Simulation summary

## α-cristobalite SiO2(101) with 4.9 single silanols per nm², etch step (*CH2)(*O)2SiF + HF(g) + HF(g) → (*CH2)(*O)SiF2 + *OH + HF(g) (HF breaking the Si-O back bond, with a second HF as the proton's relay; CH2 in place of one of the site's O neighbours), 1.63 nm² cell
r2SCAN+rVV10 results
remark: not checked against measurements
energy of co-adsorption of both molecules prior to reaction (exothermic negative): -1.40 eV
E(separated products) − E(separated reactants): 0.09 eV
overall reaction energy at the best site identified (reactants and products both separated): -0.43 eV
adsorbed product complex energy with respect to the isolated reactants: -0.47 eV

## H-terminated Si(111) (one H per surface Si atom), etch step (*Si)SiH3 + HF(g) + H2O(g) → *SiH + H2O(g) + SiH3F(g) (HF breaking the last Si-Si back bond, with H2O as the proton's relay), 1.15 nm² cell
r2SCAN+rVV10 results
remark: not checked against measurements
energy of co-adsorption of both molecules prior to reaction (exothermic negative): -0.70 eV
E(separated products) − E(separated reactants): -0.96 eV
adsorbed product complex energy with respect to the isolated reactants: -1.34 eV
total desorption energy of the two gaseous products: 0.38 eV